{"formula": "hexagonal Ba5Ru2O10 (11-20) surface", "sg": "P6_3/mmc, hexagonal", "xc": "r2SCAN", "ionization potential (IP) [eV]": 4.3}
{"formula": "orthorhombic YAsTe (101) surface", "sg": "Pnma, orthorhombic", "xc": "r2SCAN", "ionization potential (IP) [eV]": 4.3}
{"formula": "cubic cadmium hexafluorozirconate (100) surface", "sg": "Fm-3m, cubic", "xc": "r2SCAN", "ionization potential (IP) [eV]": 10.0}
{"formula": "TiO(SO4)", "sg": "P212121", "case": "(100) surface", "xc": "r2SCAN", "ionization potential (IP) [eV]": 9.1}
{"formula": "cubic perovskite lead(II) titanate (100) surface", "xc": "r2SCAN", "ionization potential (IP) [eV]": 5.6, "measured": "PbTiO3 (P4mm): ionisation energy = 6.9 eV (valence band maximum relative to vacuum)"}
{"formula": "Sm3Au3Bi4", "sg": "I-43d", "case": "(310) surface", "xc": "r2SCAN", "remark": "4f levels left out", "ionization potential (IP) [eV]": 3.9}
{"formula": "monoclinic Fe(C4H8O2)Cl2·2H2O (011) surface", "sg": "P2_1/c, monoclinic", "xc": "r2SCAN+rVV10", "ionization potential (IP) [eV]": 3.6}
{"formula": "monoclinic Li2SO4·H2O (001) surface", "sg": "P2_1, monoclinic", "xc": "r2SCAN", "ionization potential (IP) [eV]": 7.3}